Simulation summary

According to r2SCAN, Cd5(BO3)3Cl (Cm) has a total magnetic moment per atom of 0.0 μB per atom.